r2SCAN gives BaCoZnAl [R3m] (+4.5% biaxial strain in the (11-20) plane) a mean atomic volume of 24 Å³ per atom.